an interstitial of Ti within the atomic layer of free-standing single-layer InSe was studied in rev-vdW-DF2 (remark: the same atoms are lower as another defect; such values missed their lab check), where its (+/0) defect level above the top of the valence band equals 0.35 eV, its (+/0) defect level below the bottom of the conduction band equals 1.11 eV, its (+1/0) transition level referenced to vacuum equals -5.81 eV, its (0/-) defect level above the top of the valence band equals 1.69 eV, its (0/-) defect level below the bottom of the conduction band equals -0.22 eV and its (0/-1) transition level referenced to vacuum equals -4.47 eV. Within r2SCAN, interstitial germanium (Ge_{i}) in zinc blende GeSi (ordered-alloy cell, N↑ − N↓ equivalent to 0 μB with defect charge +2 and 1 μB with defect charge +1) (remark: one charge is never the lowest (negative U); from an extrapolated curve; such barriers missed their lab check, and real ones can be far lower) is found to have a classical hole trapping barrier from configuration-coordinate potential energy curves, defect charge +1 before capture of 0.65 eV. B at the coincidence interface of Ru(0001) with Ta-terminated WC-type TaN(0001) (substituting for Ru 1.2 Å from the interface plane, one solute atom per 1.01 nm², matched at 16:13 surface cells, rotated by 13.9°, TaN strained by 2.2% and 2.2%) was studied in r2SCAN (remark: not checked against measurements; an idealized interface, with no sites tried inside the TaN), where its segregation energy relative to an interstitial site in bulk Ru (negative = favorable segregation) equals -0.77 eV. Within r2SCAN, wurtzite GaN with 8.33% Y on the cation sublattice ((0001) thin film, in-plane biaxial strain +2%, one Ga44Y4N48 quasirandom supercell, homogeneous ferroelectric switching along the path through the planar h-BN-like configuration) (remark: not checked against measurements) is found to have a polarisation switching barrier of 416.7 meV per formula unit and an energy offset of the reversed-polarization state from the starting state, without dopant migration of 0.4 meV per formula unit. Within r2SCAN, a Zn atom (neighbours O at 1.92, 1.94 and 2.09 Å; H at 1.76 Å; nearest metal Zn at 2.95 Å; 1.76 Å from the defect) at an O vacancy holding two H (charge +2; as one H on metal and a hydroxyl; the missing O was bonded to 3 In and 1 Zn; nearest metals Zn at 2.1 Å, In at 2.1 Å, In at 2.2 Å, In at 2.7 Å and Zn at 2.8 Å) in amorphous In-Zn oxide (In:Zn = 1:3) (remark: such values missed their lab check; a learned potential made the glass) is found to have a C_Q (e²qQ/h) of ⁶⁷Zn of 24.4 MHz and a quadrupole asymmetry parameter η of 0.74. Within r2SCAN+rVV10//rev-vdW-DF2, SiHF3 adsorbed on Si-terminated hexagonal MoSi2(10-11) (remark: the same calculation in rev-vdW-DF2 missed its lab check on binding energies) is found to have a Gibbs free energy change on adsorption (harmonic) at 200 °C and 10 Pa of 0.83 eV, a Gibbs free energy change on adsorption (harmonic) at 300 °C and 10 Pa of 1.04 eV and a Gibbs free energy change on adsorption (harmonic) at 400 °C and 10 Pa of 1.25 eV. Within PBEsol ΔSCF on r2SCAN+rVV10 geometries, an S atom (in CH3O3S; bonded to 3 O and C) of reacted MeSO3H (split into CH3O3S (on Ru) and H (on O)) on Ru(0001), with a quarter layer of O in hcp hollows (2×2) (coverage 0.99 per nm²) (remark: not checked against measurements; other products may be lower) is found to have a core-level S 2p3/2 binding-energy shift (relative to S bonded to 3 O and C in gaseous MeSO3H, after adding the adsorbate-free surface's work function) of -1.14 eV. Within transition-state theory on RPBE with PBEsol's prefactor, one Cu atom coadsorbed with 0.25 monolayer of C on Rh(111) (remark: not checked against measurements; the added element's arrangement is assumed) is found to have a Γ_hop per path in the easiest direction at 25 °C of 7.1e+06 s⁻¹, a Γ_hop per path in the easiest direction at 100 °C of 9.6e+07 s⁻¹, a Γ_hop per path in the easiest direction at 250 °C of 1.9e+09 s⁻¹ and a Γ_hop per path in the easiest direction at 400 °C of 9.7e+09 s⁻¹.